Calculated properties

Formula	Space group	Functional	Theoretical Eg [eV]
orthorhombic ScZr2	Cmcm, orthorhombic	r2SCAN meta-GGA	0.00